| Crystal | Case | Method | Remark | ΔE_seg for the lowest-energy segregation site, bulk Si interstitial reference (negative = attractive) [eV] |
|---|---|---|---|---|
| interstitial O at the Σ9 (221)[1-10] symmetric tilt grain boundary in diamond-cubic Si | charge state q = 0, one solute per 1.33 nm² of boundary | hybrid DFT (HSE06) | not checked against measurements | -0.50 |